{"compound": "ScMgRuB6", "space_group": "Pbam", "method": "r2SCAN+rVV10", "crystallographic density Dx [g/cc]": 4.67, "energy above the convex hull of competing phases [meV atom⁻¹]": -28, "cohesive energy per atom [eV per atom]": 6.19, "total density of states (TDOS) at EF [per eV per atom]": 0.12}
{"compound": "MoB2S4", "space_group": "R3m", "method": "r2SCAN+rVV10", "atomic volume [Å^3/atom]": 15.5}
{"compound": "FeNiB2", "space_group": "P21/m", "method": "r2SCAN", "shear modulus G [GPa]": 134, "elastic modulus (E) [GPa]": 341}
{"compound": "Ta3Re2B2", "space_group": "Cmmm", "method": "r2SCAN, harmonic", "min ω_opt(Γ) (r2SCAN, < 0 if imaginary) [cm⁻¹]": 113, "r2SCAN frequency of the highest-lying Γ phonon before the LO-TO correction [cm⁻¹]": 649, "min. cell-doubling phonon freq. (r2SCAN, imaginary as negative) [cm⁻¹]": 61, "max. imag. phonon freq. (r2SCAN, listed as negative, 0 if none) [cm⁻¹]": 0, "upper limit of the r2SCAN phonon spectrum [cm⁻¹]": 695, "average phonon frequency ⟨ω⟩ calculated with r2SCAN [cm⁻¹]": 289}
{"compound": "AgMg2AlS4", "space_group": "Pmn21", "method": "r2SCAN", "magnetic moment per atom [μ_B/atom]": 0.00}
{"compound": "BeGa2O4", "space_group": "R-3", "method": "r2SCAN", "remark": "without LO-TO splitting", "highest optical phonon frequency at Γ [cm⁻¹]": 844}
{"compound": "TiSiO4", "space_group": "I41/amd", "system": "nonmagnetic calculation", "method": "r2SCAN", "bulk modulus K [GPa]": 248}
{"compound": "ScPtSi", "space_group": "Pnma", "method": "r2SCAN", "Allen-Dynes logarithmic average frequency ωln calculated with the r2SCAN functional [meV]": 16.3, "intrinsic London penetration depth calculated with r²SCAN [nm]": 60, "intrinsic coherence length ξ0 from r²SCAN [nm]": 1874, "λep⟨(ħω)²⟩ with the r²SCAN functional [meV²]": 181}
{"compound": "NaAl(CN2)2", "space_group": "C2/m", "method": "B3LYP", "ΔHf [eV per atom]": -0.52}
{"compound": "Ag2MgO4", "space_group": "I41/a", "method": "r2SCAN with independent particles and HSE06's gap, where absorption reaches 1 per μm", "remark": "by direct transitions alone, 0.24 eV above the indirect gap", "photon energy at which the absorption coefficient reaches 1 μm⁻¹ [eV]": 2.60}
{"compound": "LiAgGa2S4", "space_group": "Pmn21", "method": "r2SCAN", "crystallographic density Dx [g/cc]": 3.83, "energy above the convex hull of competing phases [meV atom⁻¹]": 13, "cohesive energy per atom [eV per atom]": 3.64}
{"compound": "BiAsO3", "space_group": "P21/c", "method": "DD-RSH-CAM with spin-orbit coupling", "theoretical bandgap [eV]": 3.92}
{"compound": "half-Heusler ZrIrSb", "system": "carriers: holes", "method": "a model fitted to full electron-phonon transport (PBEsol, on bands fitted to HSE06's, with spin-orbit coupling)", "optimal orientation-averaged p-type S²σ from a model fitted to full e-ph matrix elements [μW/(cm K²)]": 21}
{"compound": "Li3Ta3OS2F12", "space_group": "Cc", "method": "r2SCANh, of the electrons alone, at long wavelengths", "birefringence": 0.375, "refractive index n": 1.584}
{"compound": "ZnBe(CN2)2", "space_group": "I-42d", "method": "r2SCANh", "ΔHf [eV per atom]": -0.35}
{"compound": "rhombohedral KNbO3", "method": "r2SCAN", "crystallographic density Dx [g/cc]": 4.59, "cohesive energy per atom [eV per atom]": 5.94, "expt.": "KNbO3 (orthorhombic, Amm2): density 4.617 g/cm³"}
{"compound": "SrLa3LuSi3O13", "space_group": "P21", "method": "r2SCAN", "atomic volume [Å^3/atom]": 13.5}
{"compound": "La2NiS", "space_group": "Cmcm", "method": "r2SCAN", "ΔHf [eV per atom]": -1.30}
{"compound": "HfSnSe4", "space_group": "P4122", "method": "HSE06", "theoretical smallest direct gap [eV]": 1.05}
{"compound": "HfTa2As", "space_group": "Cmcm", "system": "(010) slab", "method": "r2SCAN", "E_vac − EF [eV]": 3.30}
{"compound": "AgFePtO4", "space_group": "P2/m", "method": "r2SCAN+U", "theoretical bandgap [eV]": 1.44}
{"compound": "MoRe4B3", "space_group": "Cmcm", "method": "time-dependent r2SCAN", "main EELS peak energy (TDDFT) [eV]": 28.2}
{"compound": "TiAuGa", "space_group": "F-43m", "method": "r2SCAN", "bulk modulus K [GPa]": 132}
{"compound": "As2S3", "space_group": "P63cm", "system": "temperature: 600, bands: hse06, doping: 21", "method": "r2SCAN's bands fitted to HSE06's (with spin-orbit coupling)", "band gap Eg used in the calculation (HSE06 including spin–orbit interaction, overlap counted as negative) [eV]": 2.31}
{"compound": "Zr2Nb5Pb", "space_group": "P4/mmm", "method": "anisotropic Eliashberg theory in r2SCAN", "anisotropic Eliashberg Tc (r2SCAN) [K]": 9.3}
{"compound": "ScTaCN", "space_group": "P4/nmm", "system": "spin-orbit: if heavy", "method": "Ziman's formula (on r2SCAN's electron-phonon coupling, with PBEsol's spin-orbit correction)", "temperature coefficient of the phonon-limited resistivity at room temperature (r2SCAN, with any spin-orbit correction) [% per K]": 0.417}
{"compound": "Zn3MnO4", "space_group": "I-42m", "method": "r2SCAN+U", "crystallographic density Dx [g/cc]": 5.36, "energy above the convex hull of competing phases [meV atom⁻¹]": 22}
{"compound": "LiGdTi2O6", "space_group": "Cmc21", "method": "r2SCAN", "min. optical phonon freq. (Γ point) [cm⁻¹]": 72}
{"compound": "Rb2BiSbF8", "space_group": "P21", "method": "HSE06", "theoretical smallest direct gap [eV]": 5.84}
{"compound": "MgBr2·6H2O", "space_group": "C2/m", "system": "(110) surface", "method": "r2SCAN+rVV10", "IP [eV]": 6.87}
{"compound": "Ba3Al2Bi4", "space_group": "C2/c", "system": "temperature: 900, bands: hse06, carriers: holes, doping: 19", "method": "AMSET without the carriers' screening of phonons (r2SCAN's bands fitted to HSE06's, with spin-orbit coupling)", "hole mobility at 900 K (AMSET) [cm²/(V s)]": 33, "hole mobility μh at 900 K along the second-highest-mobility axis (AMSET) [cm²/(V s)]": 22, "fraction of hole scattering due to polar phonons in the pure crystal at 900 K [%]": 97, "polar optical phonon scattering rate of holes in the pure crystal at 900 K [per ps]": 167.0, "μp from AMSET at 900 K and 10¹⁹ holes/cm³ [cm²/(V s)]": 29, "AMSET-predicted p-type electrical conductivity at a carrier density of 10¹⁹ cm⁻³ and T = 900 K [S/cm]": 54}
{"compound": "Fe2BiO", "space_group": "I41/amd", "method": "r2SCAN", "bulk modulus K [GPa]": 85}